Calculated properties

BiInSe3 in No. 160, 2D sheet, 1L by PBE+D3(BJ) (remark: doubtful) → ionization energy 5.71 eV
HfSnGeSiO8 in No. 44 by GGA-PBEsol → formation energy -2.33 eV per atom
ordered In0.25Ga0.25Al0.5P in No. 6, substitutional Ge impurity at the P site (next to 1 Al, 2 Ga and 1 In), 12.5% Ge substitution by SCAN → theoretical widest gap near the Fermi level 0.800 eV, theoretical gap between filled and empty levels 0.000 eV
HfZrSiGeO8 in I-4 by GGA-PBE → formation energy -2.83 eV per atom
Bi2Te3 in No. 166, 2D sheet, 2 ML by HSE06@PBE → ionization energy 5.07 eV; vs expt.: Bi2Te3 (R-3m): ionisation energy 5.3 eV (photoemission threshold)
CdI2-type FeBr2, substitutional Sb impurity at the Fe site, 11.1% Sb substitution by rev-vdW-DF2 → lattice constant a 3.689 Å, lattice constant c 6.319 Å, mean distance from the doped site to its 6 nearest neighbours 2.792 Å, change in volume per atom 2.517 %
Pb4SnSeTe2S2 in No. 44 by PET-MAD-S 1.6 (machine-learned potential) → highest zone-centre vibration of the computed cell 192.7 cm⁻¹
ordered RbAuI0.5Br2.5 in No. 1 by MS2 (remark: doubtful: it includes the strain energy of another functional's geometry) → energy of mixing from RbAuI3 and RbAuBr3 in the C2/m structure -2.804 meV/atom
Nb3CN2 in No. 71, (0 0 1) slab, 14.1 Å thick by GGA-PBE → theoretical band gap 0.00 eV
InTe in No. 187, 2D sheet, 2 ML by LDA (remark: doubtful) → ionization energy 5.20 eV
La2YScO6 in Pm by r²SCAN (remark: doubtful) → hole mass (harmonic mean over directions) 2.695 m_e
B4 MgO, neutral interstitial H, 36-atom host supercell by GGA-PBEsol → largest shift of a host atom 0.793 Å